GW (G0W0@r2SCAN) run on Ga4AlInN6 (Cmmm), +0.8% uniaxial strain along [001] finished: calculated electronic band gap = 1.36 eV
RS-DDH run on Ga₄BP₅ (R3m) finished: calculated electronic band gap = 1.30 eV